DFT results

Calculations on the hexagonal CuCo(11-20) surface (space group P-6m2, hexagonal) (4.9 Å film) with DFT (PBEsol) yield an electronic DOS in a window of about ±0.2 eV centered on the Fermi energy of 1.105 states/eV per atom, a spin polarisation in the vicinity of the Fermi level of -70.52 % and a maximum local spin moment of 1.833 μB.
With DFT (PBEsol), we obtain for the orthorhombic MoW<sub>5</sub>(010) surface (space group Cmmm, orthorhombic) (6.7 Å film) an electronic DOS in a window of about ±0.2 eV centered on the Fermi energy of 0.935 states/eV per atom.
With DFT (PBEsol), we obtain for the tetragonal BiLa<sub>2</sub>(100) surface (space group I4/mmm, tetragonal) (6.9 Å film) an electronic DOS in a window of about ±0.2 eV centered on the Fermi energy of 1.590 states/eV per atom.
Calculations on the rhombohedral ZrMg(11-20) surface (space group R-3m, rhombohedral) (9.1 Å film) with r2SCAN meta-GGA yield an electronic DOS in a window of about ±0.2 eV centered on the Fermi energy of 0.846 states/eV per atom.
With optB88-vdW, we obtain for Ru3Al (space group Immm) an electronic DOS in a window of about ±0.2 eV centered on the Fermi energy of 0.911 states/eV per atom and an average v<sub>F</sub> of 3.252 10⁵ m/s.
With DFT-LDA, we obtain for the tetragonal Mn<sub>2</sub>CsP<sub>2</sub>(101) surface (space group I4/mmm, tetragonal) (3.7 Å film) (remark: doubtful) an electronic DOS in a window of about ±0.2 eV centered on the Fermi energy of 0.345 states/eV per atom and a spin polarisation in the vicinity of the Fermi level of -37.16 %.
With AM05, we obtain for orthorhombic AlCuNi (space group Imm2, orthorhombic) an electronic DOS in a window of about ±0.2 eV centered on the Fermi energy of 0.479 states/eV per atom and an average v<sub>F</sub> of 6.130 10⁵ m/s.
Calculations on the cubic Li<sub>3</sub>Hg(110) surface (space group Fm-3m, cubic) (6.9 Å film) with DFT (PBE) yield an electronic DOS in a window of about ±0.2 eV centered on the Fermi energy of 0.553 states/eV per atom.
Calculations on face-centered cubic aluminum with DFT-LDA yield an electronic DOS in a window of about ±0.2 eV centered on the Fermi energy of 0.388 states/eV per atom and an average v<sub>F</sub> of 15.05 10⁵ m/s.
With DFT (PBE), we obtain for Nb2CTe (space group Imm2) an electronic DOS in a window of about ±0.2 eV centered on the Fermi energy of 0.352 states/eV per atom and an average v<sub>F</sub> of 3.072 10⁵ m/s.
With DFT (PBEsol), we obtain for orthorhombic Zr<sub>2</sub>HfN<sub>3</sub> (space group Immm, orthorhombic) an electronic DOS in a window of about ±0.2 eV centered on the Fermi energy of 0.316 states/eV per atom.
With DFT (PBEsol), we obtain for the rhombohedral Ni<sub>2</sub>Pt<sub>2</sub>Fe(10-11) surface (space group R-3m, rhombohedral) (9.1 Å film) an electronic DOS in a window of about ±0.2 eV centered on the Fermi energy of 1.258 states/eV per atom, a spin polarisation in the vicinity of the Fermi level of -39.05 % and a maximum local spin moment of 2.781 μB.
With PBE+D3(BJ), we obtain for a nanosheet of tetragonal palladium diarsenide (PdAs<sub>2</sub>) (space group I4/mmm, tetragonal) (2 layers) (remark: doubtful) an electronic DOS in a window of about ±0.2 eV centered on the Fermi energy of 0.390 states/eV per atom.
Calculations on the tetragonal ordered In<sub>0.2</sub>Ga<sub>0.8</sub>(100) surface (space group P4/nbm, tetragonal) (11.4 Å film) with DFT (PBEsol) yield an electronic DOS in a window of about ±0.2 eV centered on the Fermi energy of 0.421 states/eV per atom.
Calculations on the tetragonal Ti<sub>2</sub>CN(110) surface (space group P4/mmm, tetragonal) (12.9 Å film) with r2SCAN meta-GGA yield an electronic DOS in a window of about ±0.2 eV centered on the Fermi energy of 0.302 states/eV per atom.
With DFT (PBEsol), we obtain for the rhombohedral PdCo(11-20) surface (space group R-3m, rhombohedral) (8.0 Å film) an electronic DOS in a window of about ±0.2 eV centered on the Fermi energy of 1.260 states/eV per atom, a spin polarisation in the vicinity of the Fermi level of -77.19 % and a maximum local spin moment of 2.105 μB.
Calculations on the tetragonal NiRu(110) surface (space group P4/mmm, tetragonal) (10.9 Å film) with r2SCAN meta-GGA yield an electronic DOS in a window of about ±0.2 eV centered on the Fermi energy of 1.384 states/eV per atom.
With revPBE, we obtain for the monoclinic NbTiGe<sub>2</sub>Si<sub>2</sub>(100) surface (space group C2, monoclinic) (6.4 Å film) an electronic DOS in a window of about ±0.2 eV centered on the Fermi energy of 0.546 states/eV per atom.
Calculations on the (010) surface of TiGeSi (space group C2/c) (8.3 Å film) with DFT-LDA yield an electronic DOS in a window of about ±0.2 eV centered on the Fermi energy of 0.550 states/eV per atom.
Calculations on the D022 zirconium trialuminide(100) surface (4.0 Å film) with DFT (PBEsol) yield an electronic DOS in a window of about ±0.2 eV centered on the Fermi energy of 1.019 states/eV per atom.
Calculations on a nanosheet of monoclinic VBiS<sub>2</sub>Se<sub>2</sub> (space group Pm, monoclinic) (2 layers) with PBE+D3(BJ) (remark: doubtful) yield an electronic DOS in a window of about ±0.2 eV centered on the Fermi energy of 0.242 states/eV per atom.
Calculations on a nanosheet of rhombohedral GeBi<sub>2</sub>I<sub>2</sub> (space group R-3m, rhombohedral) (1 layer) with PBE+D3(BJ) (remark: doubtful) yield an electronic DOS in a window of about ±0.2 eV centered on the Fermi energy of 0.031 states/eV per atom.
With DFT (PBEsol), we obtain for orthorhombic ordered Si<sub>0.5</sub>Ge<sub>0.5</sub> (space group Iba2, orthorhombic) an electronic DOS in a window of about ±0.2 eV centered on the Fermi energy of 0.205 states/eV per atom.
Calculations on a sheet of TaMoSe4 (space group Cm) (1 layer) with DFT (PBE) yield an electronic DOS in a window of about ±0.2 eV centered on the Fermi energy of 0.598 states/eV per atom.